Simulation summary

We ran r²SCAN+rVV10 on AlMe3 adsorbed on α-quartz SiO2(0001) with 9.7 F per nm² (molecular adsorption, coverage 0.70 nm⁻²) (remark: at best metastable, as a reacted form is lower in r2SCAN+rVV10) and found that its Bader charge on the adsorbate (net, positive for electron loss) is 0.04 e and its adsorption-induced vacuum level shift is 0.25 eV.